First-principles data

Task: estimate the PBEsol result for Pt3 Ta1 [Pm-3m, #221].
Answer: bulk modulus B0 290 GPa

Task: estimate the SOGGA11 result for Al7 As1 In1 N5 P2 [Pm, #6] (remark: without LO-TO splitting).
Answer: highest Γ-point phonon frequency 725 1/cm

Task: estimate the r²SCAN result for Mo3 Ti1 [P4/nmm, #129] (remark: doubtful).
Answer: DOS within ~0.2 eV of EF 0.659 states/eV per atom

Task: estimate the GFN1-xTB (tight binding) result for Pb3 Se1 Sn1 Te3 [P4/mmm, #123].
Answer: elastic tensor component C44 16.97 GPa, VRH Poisson's ratio 0.279, longitudinal sound velocity vl (polycrystalline) 4.312 km s⁻¹, isotropic aggregate VS 2.387 km s⁻¹ and elastic Debye temperature θD 261.0 K

Task: estimate the r²SCAN result for Hf1 Ir2 Mg1 [Fm-3m, #225].
Answer: crystallographic density Dx 15.26 g/cc, average nearest-neighbour interatomic distance 2.748 Å, unit-cell edge length a 6.347 Å and average nearest-neighbor distance at the 8-coordinate Ir site 2.748 Å

Q: What does PBEsol give for H6 Rb2 Sn1 [Fm-3m, #225]?
A: The me* is 0.39 m0.

Task: estimate the HSE06 result for As1 Ba1 Ge1 Rh2 [I4mm, #107] (+3% equibiaxial strain in (001)).
Answer: lowest optical phonon frequency at Γ (imaginary shown as negative) 76.82 1/cm

Q: What does LDA give for Ge1 P1 Te3 [R-3, #148] (+1.5% equibiaxial strain in (0001))?
A: The average volume per atom is 28 Å³ per atom.

Q: What does PBEsol give for Ba1 N2 Ti1 [P4/nmm, #129]?
A: The shear modulus (VRH average) is 49.45 GPa, the aggregate Young's modulus Y (VRH) is 129.6 GPa, the elastic tensor component C11 is 197.2 GPa, the elastic tensor component C12 is 141.3 GPa and the elastic tensor component C13 is 64.90 GPa.

Task: estimate the PBEsol result for Co1 Ge2 Ir1 [Pmn21, #31].
Answer: longitudinal sound velocity vl (polycrystalline) 4.605 km s⁻¹, isotropic aggregate VS 2.212 km s⁻¹ and elastic Debye temperature θD 305.4 K

Q: What does r2SCAN+rVV10 give for Co4N [Pm-3m] (-3% biaxial strain in the (111) plane)?
A: The total magnetic moment per atom is 1.3 Bohr magnetons per atom.

Task: estimate the PET-OMat-S (machine-learned potential) result for Al2 Cs2 P2 S1 [C2/m, #12] (+1% equibiaxial strain in (001)).
Answer: average volume per atom 29 Å³ per atom

Q: What does PET-MAD-S 1.6 (machine-learned potential) give for ZnSiP2 [P-4m2]?
A: The average volume per atom is 19 Å³ per atom.

Q: What does PET-OMat-S (machine-learned potential) give for As5 Ga7 P1 Sb1 [R3m, #160]?
A: The average volume per atom is 24 Å³ per atom.

Measurements on TiSi2 (Fddd) find a resistivity of 18 μΩ cm (298 K).
Task: estimate the PBEsol result for C54 TiSi2.
Answer: electrical resistivity at 300 K 11 uOhm cm

Task: estimate the PBEsol result for Be1 Cd1 S1 Se1 [Pmm2, #25].
Answer: hole effective mass mh* harmonically averaged over directions 0.336 m0, shear modulus (VRH average) 29.10 GPa, aggregate Young's modulus Y (VRH) 76.62 GPa, VRH Poisson's ratio 0.316 and longitudinal sound velocity vl (polycrystalline) 4.788 km s⁻¹

Q: What does MACE-MPA-0 (machine-learned potential) give for Ba6 Ge1 O2 Sn1 [Fm-3m, #225]?
A: The average volume per atom is 32 Å³ per atom.

Q: What does LDA give for Mn2AlB2 MAB phase [Cmmm, #65] (uniaxial strain ε = +1% along [100])?
A: The total magnetic moment per atom is 0.1 Bohr magnetons per atom.

Q: What does r²SCAN give for Sr2CdO3 [I4/mmm]?
A: The shear modulus (VRH average) is 56.65 GPa, the aggregate Young's modulus Y (VRH) is 143.0 GPa, the elastic tensor component C11 is 168.2 GPa, the elastic tensor component C12 is 66.71 GPa and the elastic tensor component C13 is 60.10 GPa.

Task: estimate the r²SCAN result for Ba2Bi2O2Te3 [C2/m] (on the lattice of Ba2Bi2O2Se3).
Answer: low-frequency dielectric constant 25

Q: What does r2SCAN+SOC give for Al1 Pt1 [P4/nmm, #129]?
A: The DOS within ~0.4 eV of EF is 0.273 states/eV per atom.

Q: What does r²SCAN give for Cd2 O6 Sb1 Y1 [R3, #146]?
A: The low-frequency dielectric constant is 15.

Q: What does PBEsol give for Ba3 S2 Se4 Sr3 [C2, #5]?
A: The mean electronic dielectric constant ε∞ is 5.311 and the zero-frequency electronic refractive index (directional average) is 2.304.

Task: estimate the HSE06 result for Fe1 Ga1 Hf1 Ir1 [F-43m, #216].
Answer: lowest optical phonon frequency at Γ (imaginary shown as negative) 182.8 1/cm